Calculated properties

Compound; Space group; System; Method; Remark; Result
c-BN; -; B-on-N antisite defect, total magnetization (μB): 0 for q = +4, 1 for q = +3; DD-r2SCAN + one-dimensional multiphonon theory with HSE06 coupling; "one charge is never the lowest (negative U); an unsure charge correction; the repulsion is overstated; such values missed their lab check badly, and real capture can be far faster"; direct multiphonon capture cross-section at 300 K (hole capture at charge +3) 1.1e-23 cm²
cubic Y2O3; Ia-3; Co on Y's site, on the Y site with 6 O neighbours at a mean 2.28 Å, net spin 6 μB at charge +2 and 5 μB at charge +1, in a metastable form at charge +1; DD-r2SCAN + one-dimensional multiphonon theory with HSE06 coupling; "the same atoms are lower as another defect; the spin is unsure; a lower electronic state was found; the host also self-traps holes; from an extrapolated curve; such values missed their lab check badly, and real capture can be far faster"; direct multiphonon capture cross-section at 300 K (hole capture at charge +1) 7.2e-19 cm²
a C dangling bond (backed by three Si) with added Cl near the interface of Al2O3 on 4H-SiC(0001); -; 1.1 Å into the 4H-SiC from interface 2, the C face, (000-1), of 4H-SiC against Al2O3; r²SCAN; "one site in one model; the site was built around H, so may be tight; a lower structure may be missing; the passivant doesn't stay bonded at the defect; the defect moves or rebonds away from this site; its depth differs with its charge; not checked against measurements"; "binding energy (positive if bound) relative to a free Cl atom (charge -1 before and after) 1.25 eV; binding energy (positive if bound) relative to a free Cl atom (Fermi level at the VBM of 4H-SiC) 0.31 eV; binding energy (positive if bound) relative to a free Cl atom (Fermi level at mid-gap of 4H-SiC) 1.31 eV; binding energy (positive if bound) relative to a free Cl atom (Fermi level at the CBM of 4H-SiC) 2.61 eV"
amorphous In2O3; -; "O atom (bonded to 4 In; 3.90 Å from the defect) at an O vacancy holding one H (charge -1; as H on metal; the missing O was bonded to 3 In; nearest metals In at 1.7 Å, In at 1.9 Å, In at 2.2 Å, In at 3.3 Å and In at 3.7 Å)"; r²SCAN; "such values missed their lab check; a learned potential made the glass; the structure isn't a minimum in HSE06; it may ionize in a larger cell; metals trap two of the electrons, and in HSE06 such forms are almost never as stable as charge +1"; "quadrupole coupling C_Q of ¹⁷O 2.74 MHz; field-gradient asymmetry η 0.28"